DFT results

We ran DFT-r2SCAN on a (101)-oriented Au3SnSb2 surface [I4/mmm] (outermost layer Sb, subsurface Au and, on the other side, outermost layer Au, subsurface Sn) and found that its mean surface energy is 0.69 J/m² and its mean tensile surface stress averaged over directions is -0.1 N/m. We ran DFT-r2SCAN on a (211)-oriented Ba4Si23 surface [Pm-3n] (outermost layer Si, subsurface BaSi3 and, on the other side, outermost layer Si, subsurface Ba2Si3) and found that its mean surface energy is 0.50 J/m² and its mean tensile surface stress averaged over directions is 1.2 N/m. We ran DFT-r2SCAN on a (100)-oriented CsCl-type CaPd surface (outermost layer Ca, subsurface Pd and, on the other side, outermost layer Pd, subsurface Ca) and found that its mean surface energy is 1.33 J/m² and its mean tensile surface stress averaged over directions is -0.8 N/m. We ran r2SCAN+rVV10 on a (01-1)-oriented C12H12Br2N2Zn surface [P-1] (outermost layer Br, subsurface H, H (out of 3 H), half a plane of C, C, ZnH (out of ZnCH2), N, H, CBr, CH2 (out of CH3) and 2 C and, on the other side, outermost layer H (out of CH3), subsurface CH (out of ZnCH2), half a plane of C, N, 2 H (out of 3 H) and CH) and found that its mean surface energy is 0.24 J/m², its filled surface states above valence top is 0.39 eV, its empty surface states below conduction bottom is 0.39 eV and its mean tensile surface stress averaged over directions is 0.1 N/m. We ran r2SCAN+rVV10 on a (100)-oriented Ba3BiO surface [Pm-3m] (outermost layer Ba2O, subsurface BaBi and, on the other side, outermost layer BaBi, subsurface Ba2O) and found that its mean surface energy is 0.47 J/m² and its mean tensile surface stress averaged over directions is 0.9 N/m. When the (112) surface of WMoFeB2 [Imm2] (ending in B over Mo and, on the other side, ending in B over W) is calculated with DFT-r2SCAN, the mean surface energy is 3.13 J/m² and the mean tensile surface stress averaged over directions is 3.6 N/m. We ran DFT-r2SCAN on a (210)-oriented Zr4C3N surface [Pm-3m] (outermost layer Zr2CN, subsurface Zr2C2 and, on the other side, outermost layer Zr2C2, subsurface Zr2CN) and found that its mean surface energy is 2.46 J/m² and its mean tensile surface stress averaged over directions is 1.0 N/m. We ran DFT-r2SCAN on the (11-21) surface of ErRhSn [P-62m] (ending in 2 Rh over 2 Er and, on the other side, ending in Rh over Sn) and found that its mean surface energy is 1.23 J/m² and its mean tensile surface stress averaged over directions is 1.7 N/m. We ran DFT-r2SCAN on a (0001)-oriented Pt3CuAg2 surface [P-3m1] (outermost layer Ag, subsurface Pt and Ag and, on the other side, outermost layer Pt, subsurface Cu) and found that its mean surface energy is 1.23 J/m² and its mean tensile surface stress averaged over directions is 3.2 N/m. When a (001)-oriented TiNb3B4 surface [Pmm2] (outermost layer Ti, subsurface B and, on the other side, outermost layer Nb, subsurface B, B, Nb and Nb) is calculated with DFT-r2SCAN, the mean surface energy is 3.01 J/m² and the mean tensile surface stress averaged over directions is 4.0 N/m. We ran DFT-r2SCAN on a (001)-oriented BiInTaO6 surface [P42nm] (outermost layer BiO2, subsurface TaO2 and, on the other side, outermost layer In, subsurface 2 O) and found that its mean surface energy is 0.70 J/m² and its mean tensile surface stress averaged over directions is 0.8 N/m. We ran DFT-r2SCAN on a (0001)-oriented Mg3Rh4Sb surface [R-3m] (outermost layer Rh, subsurface Sb and, on the other side, outermost layer Mg, subsurface Rh) and found that its mean surface energy is 1.80 J/m² and its mean tensile surface stress averaged over directions is 1.5 N/m. We ran DFT-r2SCAN on a (111)-oriented Ti6Ni7Al16 surface [Fm-3m] (outermost layer 3 Ti, subsurface 3 Al and, on the other side, outermost layer 3 Al, subsurface Ni4Al2) and found that its mean surface energy is 1.87 J/m² and its mean tensile surface stress averaged over directions is 2.1 N/m. We ran DFT-r2SCAN on a (111)-oriented Sr4Ti4O11 surface [Amm2] (outermost layer half a plane of Ti, subsurface O and, on the other side, outermost layer half a plane of Ti, subsurface Sr2O5, 2 Ti and Sr2O5) and found that its mean surface energy is 1.20 J/m² and its mean tensile surface stress averaged over directions is -0.9 N/m. We ran r2SCAN+rVV10 on the (101) surface of Cd2SnSiAs4 [I-4] (ending in Cd over As and Sn and, on the other side, ending in As over Cd) and found that its mean surface energy is 0.82 J/m² and its mean tensile surface stress averaged over directions is 0.7 N/m. When the (0001) surface of NiAs-type NiBi [P63/mmc] (ending in Bi over Ni and, on the other side, ending in Ni over Bi) is calculated with DFT-r2SCAN, the mean surface energy is 1.10 J/m² and the mean tensile surface stress averaged over directions is 1.4 N/m. When the (101) surface of MgGeSb2 [I-42d] (ending in half a plane of Sb over Mg) is calculated with r2SCAN+rVV10, the mean surface energy is 0.63 J/m², the empty surface states below conduction bottom is 0.50 eV and the mean tensile surface stress averaged over directions is 1.8 N/m. When the (100) surface of C8H12CoN2O4S [Pmc21] (ending in O over CoSO2 and, on the other side, ending in H over N) is calculated with r2SCAN+rVV10, the mean surface energy is 0.56 J/m² and the mean tensile surface stress averaged over directions is 0.6 N/m. When the (110) surface of La15GdO24 [C2] (ending in LaO2 over La3O4 and, on the other side, ending in O over LaO) is calculated with DFT-r2SCAN, the mean surface energy is 0.92 J/m², the filled surface states above valence top is 0.35 eV, the empty surface states below conduction bottom is 0.47 eV and the mean tensile surface stress averaged over directions is 0.3 N/m. When a (111)-oriented Ba4Cu3Ge20 surface [Pm-3n] (outermost layer Ge, subsurface 3 Ge and, on the other side, outermost layer Ge, subsurface Ba and 3 Ge) is calculated with DFT-r2SCAN, the mean surface energy is 0.75 J/m² and the mean tensile surface stress averaged over directions is 0.2 N/m. We ran DFT-r2SCAN on a (0001)-oriented Sr2PtCuP2 surface [P-6m2] (outermost layer half a plane of Sr, subsurface CuP and, on the other side, outermost layer half a plane of Sr, subsurface PtP) and found that its mean surface energy is 1.24 J/m² and its mean tensile surface stress averaged over directions is 0.4 N/m. We ran DFT-r2SCAN on the (10-11) surface of HfNi3 [R-3m] (ending in 2 Ni over 2 Ni and Ni and, on the other side, ending in 2 Ni over Ni) and found that its mean surface energy is 2.54 J/m² and its mean tensile surface stress averaged over directions is 2.4 N/m. When the (100) surface of Ti3PtGa2 [P4/mmm] (ending in PtGa2 over 3 Ti and, on the other side, ending in 3 Ti over PtGa2) is calculated with DFT-r2SCAN, the mean surface energy is 2.13 J/m² and the mean tensile surface stress averaged over directions is 2.0 N/m. We ran DFT-r2SCAN on a (001)-oriented Nb2Ir2InSb surface [I-42d] (outermost layer 2 Ir, subsurface Nb2InSb and, on the other side, outermost layer Nb2InSb, subsurface 2 Ir) and found that its mean surface energy is 2.39 J/m² and its mean tensile surface stress averaged over directions is 1.5 N/m. We ran DFT-r2SCAN on a (10-11)-oriented Ta6Fe7 mu phase surface (outermost layer half a plane of Ta, subsurface 2 Fe and, on the other side, outermost layer half a plane of Ta, subsurface Ta and Fe) and found that its mean surface energy is 3.01 J/m² and its mean tensile surface stress averaged over directions is 2.1 N/m. We ran DFT-r2SCAN on a (01-12)-oriented Mo2AlC surface [R3m] (outermost layer Al, subsurface Mo and, on the other side, outermost layer Mo, subsurface C, Mo and Al) and found that its mean surface energy is 1.97 J/m² and its mean tensile surface stress averaged over directions is 1.8 N/m. When the (110) surface of Co3ZnC [Pm-3m] (ending in CoZnC over 2 Co and, on the other side, ending in 2 Co over CoZnC) is calculated with DFT-r2SCAN, the mean surface energy is 2.29 J/m² and the mean tensile surface stress averaged over directions is 1.5 N/m. When the (310) surface of Ti4P3 [I-43d] (ending in Ti over P and, on the other side, ending in TiP2 over Ti4P) is calculated with DFT-r2SCAN, the mean surface energy is 1.59 J/m² and the mean tensile surface stress averaged over directions is 2.0 N/m. We ran DFT-r2SCAN on a (0001)-oriented LaMgGa surface [P-62m] (outermost layer Mg3Ga2, subsurface La3Ga and, on the other side, outermost layer La3Ga, subsurface Mg3Ga2) and found that its mean surface energy is 1.16 J/m² and its mean tensile surface stress averaged over directions is 0.5 N/m. When a (101)-oriented Fe7Si surface [I4/mmm] (outermost layer Fe, subsurface Si and, on the other side, outermost layer Fe, subsurface Fe, Fe, Fe, Fe, Fe and Si) is calculated with DFT-r2SCAN, the mean surface energy is 2.58 J/m² and the mean tensile surface stress averaged over directions is 1.7 N/m. We ran r2SCAN+rVV10 on a (21-31)-oriented Li(O2)4 surface [R-3m] (outermost layer half a plane of O, subsurface half a plane of O and 2 O) and found that its mean surface energy is 0.26 J/m² and its mean tensile surface stress averaged over directions is 0.0 N/m. When the (010) surface of EuMo6S8 [P-1] (ending in Eu over S and, on the other side, ending in S over MoS) is calculated with DFT-r2SCAN, the mean surface energy is 0.67 J/m² and the mean tensile surface stress averaged over directions is -0.6 N/m.